Calculated properties

r²SCAN with HSE06 band edges gives a Ga-on-Mg antisite in inverse spinel magnesium gallate [Imma] a (1+/0) CTL above the VBM of 4.51 eV and a (1+/0) CTL below the CBM of 0.04 eV.

r²SCAN gives a (01-12) slab of Ta2CoAl3 intermetallic [R-3m] (half a layer of Ta termination above 2 Al) an E_vac − E_F of 4.1 eV.

r²SCAN+rVV10 gives a (110) slab of Y4PTe3 [Cmmm] (half a layer of Te termination above Y) a mean tensile surface stress (τ_11 + τ_22)/2 of 1.0 N/m.

HSE gives a (001) slab of SrYAgTe3 (strontium yttrium silver telluride) [Cmcm] (half a layer of SrAgTe termination above Te, from the bulk band edges) a conduction band minimum below the vacuum level of 3.6 eV.

r²SCAN with HSE06 band edges gives interstitial Ca in SrCaF4 [R-3m] (remark: further charges may be stable) a (2+/1+) CTL above the VBM of 8.05 eV, a (2+/1+) CTL below the CBM of 0.98 eV, a (1+/0) CTL above the VBM of 8.46 eV and a (1+/0) CTL below the CBM of 0.58 eV.

HSE predicts that interstitial O in Pr2O2Te [I4/mmm] (remark: further charges may be stable; 4f levels left out) has a (0/2-) CTL above the VBM of 1.21 eV and a (0/2-) CTL below the CBM of 1.15 eV.

r²SCAN predicts that a (011) slab of MnFe2B4 (manganese iron boride) [Immm] (half a layer of Mn termination above B) has a Mn magnetic moment (topmost sites, within atomic spheres) of 3.10 μB and a Fe magnetic moment (topmost sites, within atomic spheres) of 2.16 μB.

HSE predicts that O on N's site next to O on N's site in β-Si3N4 [P63/m] (remark: the host may rearrange around O_N(0)) has a pair binding energy (neutral pair from neutral constituents, > 0 is attractive) of 1.63 eV.

HSE predicts that C on the N site in disilicon dinitride oxide (Si2ON2) [Cmc21] has an emission FWHM at 300 K for electron capture in charge state 0 of 0.77 eV.

HSE gives Nb on the Hf site in orthorhombic strontium hafnate [Pnma] a (1+/0) CTL above the VBM of 4.18 eV, a (1+/0) CTL below the CBM of 1.68 eV, a (0/1-) CTL above the VBM of 4.74 eV, a (0/1-) CTL below the CBM of 1.11 eV, a (1-/2-) CTL above the VBM of 5.39 eV and a (1-/2-) CTL below the CBM of 0.46 eV.

r²SCAN with HSE06 band edges predicts that Ga on the Ge site in lithium hexafluorogermanate (Li2GeF6) [P42/mnm] (remark: further charges may be stable) has a zero-phonon transition energy for electron capture by the q = 0 defect of 5.57 eV, a Franck-Condon shift d_FC for capture of an electron by a center of charge 0 of 2.21 eV, a mean energy of the phonons coupled to electron capture by a center of charge 0 of 47 meV, a S (Huang–Rhys, lower bound) for e⁻ capture at q = 0 of 46.9, a classical ΔE_b for nonradiative electron capture at charge 0 of 1.28 eV and an emission peak energy for radiative electron capture in charge state 0 of 3.36 eV.

HSE gives a (10-11) slab of In6TeO12 [R-3] (InO2 termination above In, from the bulk band edges) a valence band maximum below the vacuum level of 8.1 eV.

r²SCAN+U predicts that a (110) slab of ZnV3O8 (zinc vanadium oxide) [Iba2] (O termination above O and 2 O) has a computed surface electronic gap of 1.59 eV.

r²SCAN predicts that Si on the Hf site in ferroelectric orthorhombic hafnium dioxide has a (1+/0) CTL above the VBM of 0.28 eV, a (0/1-) CTL above the VBM of 4.11 eV and a (1-/2-) CTL above the VBM of 4.37 eV.

r²SCAN with HSE06 band edges gives Cr on the Sc site in K4Er3ScO8 (potassium erbium scandium oxide) [R-3m] (remark: 4f levels left out) a (3+/2+) CTL above the VBM of 0.61 eV, a (3+/2+) CTL below the CBM of 4.89 eV, a (2+/1+) CTL above the VBM of 1.06 eV, a (2+/1+) CTL below the CBM of 4.44 eV, a (1+/0) CTL above the VBM of 1.74 eV and a (1+/0) CTL below the CBM of 3.76 eV.

r²SCAN+rVV10 gives Ag(BF4)2 [C2/m] a layer thickness between outermost atomic planes of 6.01 Å, a d_interlayer (bulk) of 4.75 Å and a distance of closest approach between atoms of different layers of 2.72 Å.

r²SCAN with HSE06 band edges predicts that Ta on Li's site in Li7TaO6 [R3] (site 3a at 0 0 0) has a (1+/0) CTL above the VBM of 4.86 eV, a (1+/0) CTL below the CBM of 1.24 eV, a (0/1-) CTL above the VBM of 5.03 eV, a (0/1-) CTL below the CBM of 1.07 eV, a (1-/2-) CTL above the VBM of 5.76 eV and a (1-/2-) CTL below the CBM of 0.33 eV.

r²SCAN with HSE06 band edges gives N on O's site in Mg5CdO6 [C2/m] (site 4i at 0.24 0 0.77, in the growth that favours it most) a formation energy ΔE_f with the Fermi level at the center of the bandgap of 3.66 eV.

r²SCAN+U predicts that the (10-10) surface of YCrTeO6 [P-31c] (ending in Cr (out of CrTe) over half a plane of O, half a plane of O, Te (out of CrTe) and Y2O4) has an energy of filled surface states above the top of the valence band of 0.13 eV, an offset of the empty surface band minimum below the bulk CBM of 1.06 eV and a mean tensile surface stress (τ_11 + τ_22)/2 of -0.3 N/m.

HSE gives Ge on the B site in Sn5(BF4)F9 [P21/c] a (1+/1-) CTL above the VBM of 2.02 eV and a (1+/1-) CTL below the CBM of 2.90 eV.

r²SCAN+rVV10 gives a (100) slab of BaMnS2 (barium manganese sulfide) [Cmcm] (BaMnS2 termination above BaMnS2, from the bulk band edges) a conduction band minimum below the vacuum level of 2.7 eV.

r²SCAN with HSE06 band edges predicts that C on the Sb site in half-Heusler ScPdSb (in the growth regime where the defect forms most readily) has a formation energy ΔE_f with the Fermi level at the center of the bandgap of 4.20 eV.

r²SCAN+rVV10 predicts that a (110) slab of chalcopyrite copper indium telluride (Te termination above CuIn) has a surface formation energy of 0.5 J/m2.

r²SCAN with HSE06 band edges predicts that a Ga-on-Al antisite in SrGaAlS4 (strontium gallium aluminum sulfide) [P4/nbm] (in the growth regime where the defect forms most readily) has an E_f(q = +1, E_F = E_VBM) of -0.08 eV and an E_f(q = 0, E_F = E_VBM) of 0.03 eV.